Computed values

formula & space group & system & functional & remark & result \\
\hline
rutile GeO2 & P42/mnm & Ga on Ge's site next to Si on Ge's site, in its lowest form at each charge & HSE06 & the supercell may bias an open shell's anisotropy; not checked against measurements & ε(+1/0) − E_VBM at ΔV/V = -1.5% (hydrostatic) 0.000 eV; ε(+1/0) − E_VBM at ΔV/V = +1.5% (hydrostatic) 0.070 eV; defect level E(+1/0) − E_v, (001) biaxial strain of +2% 0.102 eV; (+1/0) charge transition level above the VBM at -1% strain under uniaxial stress along [100] 0.034 eV; (+1/0) charge transition level above the VBM at +1% strain under uniaxial stress along [100] 0.049 eV \\
bare bixbyite Y2O3(111) & - & ligand transfer O* + Hacnac → O-H* + acnac* (acnac = 4-iminopent-2-en-2-olate), which hands acnac to a top Y atom (originally bonded to 5 O), 1.94 nm² cell & r²SCAN+rVV10 & the ligand ends on another atom & change in zero-point energy from the separated reactants to the product -0.02 eV \\
reaction Al(C2H5)3F* → Al(C2H5)2F* + C2H5* on Al-terminated D0₂₃-ZrAl3(110) & - & - & RPBE//rev-vdW-DF2 & - & E_a from the adsorbed reactant 0.44 eV \\
diamond cubic Si & Fd-3m & interstitial Mg, charge +1, spin 1/2, about Td symmetry, nucleus: Si with 4 Si at 2.36 to 2.43 Å and 1 Mg at 2.78 Å, 2.78 Å from the atom with the most spin, mean of 6 alike & PBEsol on HSE06 geometries & probably depends on the cell's size; sensitive to the k-mesh; rough, as it's sensitive to the k-mesh; the isotropic part lacks core polarization & ²⁹Si Fermi contact term -14.0 MHz; A_dip(²⁹Si) (A∥ = A_iso + 2A_dip) 0.10 MHz \\
H2O(a) → OH(a) + H(a) on RuAl(110)-Al/Ru & - & - & optB88-vdW//rev-vdW-DF2 & not checked against measurements & reaction energy for separately adsorbed reactants and products -0.93 eV \\
gaseous HOCO & - & name: hydroxyformyl radical & binary-encounter-Bethe (BEB) theory on G0W0 levels//ωB97X-D3(BJ) & not checked against measurements & total electron ionization cross section at 12 eV 0.0798 Å²; total electron ionization cross section at 15 eV 0.310 Å²; total electron ionization cross section at 20 eV 1.09 Å²; total electron ionization cross section at 30 eV 2.62 Å²; total electron ionization cross section at 50 eV 4.20 Å²; total electron ionization cross section at 70 eV 4.78 Å² \\
(000-1)-oriented 4H-SiC in which every outermost carbon atom carries one hydrogen atom & - & etch step (*Si)CH3 + *Si-H → *Si-*Si + CH4(g) (CH4 leaving, with a neighbour's H; once the site has reacted with 2 H2), 0.98 nm² surface cell & HSE06-D3(BJ)//r²SCAN+rVV10 with a ωB97M-V cluster correction & r2SCAN+rVV10 missed its lab check on barriers; on the hexagonally stacked one of this polytype's two terraces & activation energy 1.74 eV \\
F⁻-assisted H2O2 oxidation of the Si–H bond in Si(SiH3)F2-H in water (Si cluster model) & - & stepwise oxidation by 1 molar preassociated etchant with 3 added explicit waters & ωB97M-V/C-PCM//B3LYP-D4 & this method missed its lab check & ΔG‡ at 25 °C (maximum rise in G from the reactants or any prior on- or off-path minimum) 79.2 kJ mol⁻¹; log10 of the reaction rate per bond in 1/s from the Eyring equation at 25 °C with the preassociated etchant complex at 1 M -1.1 \\